| Formula | Symmetry | Case | Method | Remark | Result |
|---|---|---|---|---|---|
| CrPt intermetallic | P4/mmm | (101) facet, thickness t = 10.8 Å | PBEsol+DMFT | not the ground state | largest persistent d-electron local moment in the paramagnet 3.889 Bohr magnetons; largest instantaneous d-electron local moment 4.055 Bohr magnetons |
| La<sub>3</sub>ZnO (lanthanum zinc oxide) | Imma | neutral La on the Zn site, 30-atom cell, chemical potentials of the pure elements | DFT-LDA | doubtful: it includes the strain energy of another functional's geometry | ΔE<sub>f</sub> 0.79 eV |
| HgSb<sub>2</sub> (mercury antimonide) | I4<sub>1</sub>/amd | (110) facet, thickness t = 8.2 Å | GGA-PBEsol | - | surface energy 0.28 J/m^2 |
| Hf<sub>4</sub>C<sub>2</sub>AsTe | P-6m2 | - | HSE12s | - | calculated bandgap energy 0.00 eV |
| SrMnF6 | R-3m | (11-20) surface, 7.1 Å film | r2SCAN+rVV10 | - | electron affinity (EA) 5.74 eV |
| FeTi<sub>2</sub>Si<sub>2</sub> (iron titanium silicide) | P4/mbm | - | BEEF-vdW | - | magnetic moment per atom 0.32 μ_B/atom |
| PtAuSn<sub>4</sub> intermetallic | P4/mmm | (101) facet, thickness t = 11.4 Å | AM05 | doubtful | electronic DOS in a window of about ±0.2 eV centered on the Fermi energy 0.458 states/eV per atom |
| SrGe<sub>2</sub>I<sub>6</sub> | - | neutral Ge on the I site (next to 1 Ge and 2 Sr) in a sheet, 27 atoms per supercell | GAM | - | total spin magnetic moment of the cell 3 Bohr magnetons; maximum local spin moment 0.817 Bohr magnetons |
| (101) Rb<sub>2</sub>ZrCl<sub>4</sub>Br<sub>2</sub> surface | I4/m | thickness t = 6.0 Å | r²SCAN | - | electron affinity (EA) 3.30 eV |
| VAlO<sub>3</sub> (vanadium aluminum oxide) | P2<sub>1</sub>/m | (100) facet, thickness t = 14.7 Å | GGA-PBEsol | not the ground state | workfunction 4.59 eV |
| orthorhombic lanthanum indate | - | - | revTPSS | doubtful: it includes the strain energy of another functional's geometry | ΔH<sub>f</sub> -2.55 eV atom⁻¹ |
| Ga6Al2P5As3 | Pm | neutral Ga vacancy (site 3 of 6), 32-atom cell, from the pure elements | DFT-LDA | doubtful: it includes the strain energy of another functional's geometry | ΔE<sub>f</sub> 3.55 eV |
| (11-20) ordered Mg<sub>0.2</sub>Cd<sub>0.2</sub>Zn<sub>0.6</sub>Te surface | R3m | thickness t = 8.8 Å | vdW-DF2 | - | ionization potential 5.60 eV |
| Mg2B | C2/m | S substituting for B, 1 in 18 | HSE | - | substitution energy E<sub>sub</sub> 0.86 eV |
| TaMoB (tantalum molybdenum boride) | Cmcm | (001) facet, thickness t = 4.7 Å | BEEF-vdW | - | workfunction 4.28 eV |
| Ba3MnSb2O6 | P-3m1 | (10-10) surface, 5.0 Å film | HSE | - | workfunction 3.59 eV |
| HfZr<sub>2</sub>S<sub>3</sub>Se<sub>3</sub> | R3 | - | rev-vdW-DF2 | - | effective mass of electrons 0.56 m_e |
| Si<sub>5</sub>C<sub>7</sub> | Pm | As at the Si position (site 5 of 5), 1-in-20 replacement | r2SCAN+D3(BJ) | - | substitution energy E<sub>sub</sub> 2.43 eV |
| CuV<sub>2</sub>F<sub>12</sub> (copper vanadium fluoride) | P-1 | - | PET-OMat-S+D3(BJ) (machine-learned potential) | - | frequency of the lowest Γ-point optical mode (negative values denote imaginary frequencies) 75.08 cm^-1 |
| SrPt<sub>2</sub>ZnGe (strontium platinum zinc germanide) | I-4m2 | (100) facet, thickness t = 6.5 Å | HISS | - | calculated bandgap energy 0.00 eV |
| Sc<sub>2</sub>Cu<sub>2</sub>Si<sub>3</sub> (scandium copper silicide) | P2<sub>1</sub>/m | neutral Cu on the Sc site (12-fold site), 28 atoms per supercell | HSE | - | electronic DOS in a window of about ±0.4 eV centered on the Fermi energy 0.176 states/eV per atom |
| tin disulfide | I4<sub>1</sub>/amd | Fe at the Sn position, 1-in-8 replacement | GGA-PBEsol | - | substitution energy E<sub>sub</sub> 0.70 eV |
| Ga4BiSb3 | P-43m | - | GGA-PBEsol | - | electronic DOS in a window of about ±0.4 eV centered on the Fermi energy 0.062 states/eV per atom; mixing enthalpy with respect to F-43m GaSb and F-43m GaBi 5.347 meV per atom |
| MgLa<sub>14</sub>Bi intermetallic | P4/mmm | neutral Mg on the La site (site 5 of 5), 32 atoms per supercell | HISS | doubtful: the cells may differ in a second way, such as a distortion that only some of them made, so their differences needn't come from the stated change | electronic DOS in a window of about ±0.4 eV centered on the Fermi energy 1.027 states/eV per atom |
| CrAl intermetallic | P4/nmm | (101) facet, thickness t = 10.6 Å | GGA-PBEsol | - | surface energy 2.65 J/m^2 |
| ordered Hf<sub>2</sub>Ge<sub>0.5</sub>Si<sub>0.5</sub> | P4/mcc | - | HSE | doubtful | electronic DOS in a window of about ±0.4 eV centered on the Fermi energy 0.265 states/eV per atom |
| Cu<sub>8</sub>Si (copper silicide) | I4/mmm | (110) facet, thickness t = 16.0 Å | GGA-PBEsol | - | surface energy 1.83 J/m^2 |
| NaAcFeH6 | P3m1 | neutral H interstitial, 27-atom cell, from the pure elements | DFT-LDA | doubtful: it includes the strain energy of another functional's geometry | ΔE<sub>f</sub> 0.07 eV |
| Sc<sub>4</sub>Al<sub>3</sub>N<sub>7</sub> (scandium aluminum nitride) | R3m | C at the N position (site 2 of 7), 14.3% C doping | BEEF-vdW | - | calculated E<sub>gap</sub> (HOMO-LUMO) 0.000 eV |
| Sc4SiGe3O14 | P1 | - | rigid-ion Morse (force field) | - | bulk modulus K 138 GPa |
| B2 RhAl | Pm-3m | Y substituting for Rh, 1 in 16 | r²SCAN | - | electronic DOS in a window of about ±0.4 eV centered on the Fermi energy 0.331 states/eV per atom |
| lanthanum aluminum germanide | - | (110)-oriented slab, ≈8-Å-thick layer | vdW-DF-cx | - | workfunction 3.35 eV |